Simulation summary

[optB88-vdW//rev-vdW-DF2] the reaction Ni(dmap)2* → Ni(CH3N(CH3)CHCH(CH3)O)(dmap)* + H* on Ni/Si-terminated NiSi(111), dmap: 1-dimethylamino-2-propoxide (remark: this method puts whole depositions too far uphill): reaction energy relative to isolated adsorbed species, without coadsorbate interactions = 0.34 eV
[HSE06-D3(BJ)//r2SCAN+rVV10] otherwise clean Si(001)-2×1, reaction SiH2Cl* → SiHCl* + H* (decomposition of an adsorbed fragment; the group's H moves to a surface Si atom that is three or more bonds from its site, and its Si atom bonds to a surface Si atom that is two bonds from its site) at the two atoms of one dimer (Ge-SiH2Cl and Ge-Cl), 2.36 nm² cell (remark: not checked against measurements; the reference surface relaxed to a lower form): reaction energy to the product at the most stable site found = -0.85 eV
[r2SCAN+rVV10//rev-vdW-DF2] reaction COH* → OH* + C* on Si-terminated HfSi(210) (axes b < c < a) (remark: not checked against measurements; the surface itself rearranges): reaction energy relative to isolated adsorbed species, without coadsorbate interactions = -0.96 eV
[rev-vdW-DF2 on r2SCAN+rVV10 geometries] non-crystalline GeSe, reaction Ge-Se + H2 → Ge-H + H-Se of one molecule with one Ge-Se bond, search over bonds of this kind, lowest result (remark: the same calculation in r2SCAN+rVV10 missed its lab check on reaction energies; a learned potential made the glass): ΔrE relative to the infinitely separated molecule and glass, negative if exoergic = 0.22 eV